We ran r2SCAN meta-GGA on orthorhombic CuPS in #62 and found that its elastic constant (C44) is 55.3 GPa, its elastic constant (C55) is 60.4 GPa and its elastic constant (C66) is 24.4 GPa. When monoclinic C4H8K2N4NiO10 in #14 is calculated with r2SCAN+U+rVV10, the shear modulus is 14.5 GPa, the Young's modulus is 37.4 GPa, the Poisson ratio is 0.29, the density is 2.42 g/cm³, the hydrostatic bulk modulus is 26.9 GPa and the universal anisotropy index is 1.5. When monoclinic Tl4P2O7 in #15 is calculated with r2SCAN meta-GGA, the field gradient Vzz (P) is 6.22 ×10²¹ V/m² and the field gradient's asymmetry (P) is 0.19. We ran r2SCAN+U on BaSrInWO6 in C2/c and found that its distance to the next valence band of its spin is 2.19 eV. We ran r2SCAN meta-GGA on NbPd6Te in P4/mmm and found that its volume is 16.2 Å³/atom. We ran r2SCAN meta-GGA on tetragonal La2MgNi4Ga3 in #115 and found that its interband ε2 (0.5 eV) is 104, its interband ε2 (0.75 eV) is 52, its interband ε2 (1 eV) is 25, its interband ε2 (1.25 eV) is 19, its interband ε2 (1.5 eV) is 18 and its interband ε2 (2 eV) is 16. We ran r2SCAN+rVV10 on hexagonal Ba3Sr3As4P2 in #189 and found that its gap slope with pressure is 12.6 meV/GPa, its calculated gap slope with log volume is -0.53 eV, its calculated least direct gap slope with log volume is 0.43 eV and its hydrostatic bulk modulus is 42.1 GPa. When rhombohedral PdGaO2 in #166 is calculated with r2SCAN meta-GGA, the wavelength (dip in reflectance) is 400 nm and the reflectance (dip in reflectance) is 7 %.